Simulation summary

A pair made of N in an interstitial position and substitutional Sb in diamond cubic silicon (charge +2, Cs symmetry, local vibrational mode: the 2nd highest of 2) was studied in RPBE at r2SCAN's lattice, where its vibrational wavenumber in the harmonic approximation using a cell with 64 sites and a single k point equals 839 cm-1.

The band of the antisymmetric Hf-Cl stretch of Cl bonded to Hf (one mode per cell) at the reacting site before the step O-HfCl3* + NH3 → O-HfCl2(NH2)* + HCl (earlier: HfCl4 binds at O-H and loses Cl as HCl) on α-cristobalite SiO2(101) with 4.9 single silanols per nm² (1.6 nm² cell) was studied in GGA-PBEsol (remark: such values missed their lab check in r2SCAN+rVV10; less sure, as it couples to atoms that were held), where its harmonic vibrational wavenumber ν̃ equals 348 cm-1.

Within rev-vdW-DF2, the band of the skeletal bend at Hf bonded to seven O (mixed with the symmetric Hf-O stretch of OH bonded to two Hf; skeletal bend at Hf bonded to two Cl and four O; 2 modes per cell) at the reacting site after the step O-HfCl3* + H2O → O-HfCl2(OH)* + HCl (earlier: HfCl4 binds at O-H and loses Cl as HCl) on hydroxylated m-HfO2(-111) with 2.3 terminal and 2.3 bridging OH groups per nm² (1.3 nm² cell) (remark: such values missed their lab check in r2SCAN+rVV10; the product may have lower forms; less sure, as it couples to atoms that were held) is found to have an ω_harm (intensity-weighted mean) of 497 cm-1.

The band of the bend of NH bonded to two Si (mixed with the antisymmetric Si-N stretch of NH bonded to two Si; one mode per cell) at the reacting site after the step N-H* + Hf(NMe2)4 → N-Hf(NMe2)3* + HNMe2 on β-Si3N4(0001) with NH2 and NH coverages of 6.0 and 6.0 nm⁻² (1.5 nm² cell) was studied in r2SCAN+rVV10 (remark: such values missed their lab check in r2SCAN+rVV10; the product may have lower forms), where its harmonic vibrational wavenumber ν̃ equals 1155 cm-1 and its vibrational wavenumber in the harmonic approximation with hydrogen exchanged for deuterium equals 1044 cm-1.

A gain peak (mostly the symmetric C-H stretch of CH3 bonded to Si) in the infrared difference spectrum (after less before, reacting groups only, field normal to the surface, 20 cm-1 line width) of the step O-H* + SiMe3(NMe2) → O-SiMe3* + HNMe2 on amorphous Al2O3 with 7.2 OH per nm² (1.1 nm² cell) was studied in r2SCAN+rVV10 (remark: such values missed their lab check in r2SCAN+rVV10; one small patch, and a learned potential made the glass; the product may have lower forms), where its harmonic vibrational wavenumber ν̃ equals 3007 cm-1.